Simulation summary

Within r2SCAN+rVV10, the etch step (*O)3Si(CH3) + H2O(g) → (*O)2Si(CH3)(OH) + *OH (H2O breaking the Si-O back bond) on amorphous SiO₂ surface bearing 4.1 Si-CH₃ groups per square nanometer (at the Si atom initially coordinated to three O at 1.62, 1.64 and 1.67 Å and one C at 1.85 Å, breaking the 1.62 Å bond, 1.45 nm² supercell) (remark: may include the release of crowding strain; one patch of a glass that a learned potential made; one site of one small amorphous model; charges from the smooth valence density) is found to have a combined Bader charge of the atoms originally in the gas phase, with the products still adsorbed of -0.12 e.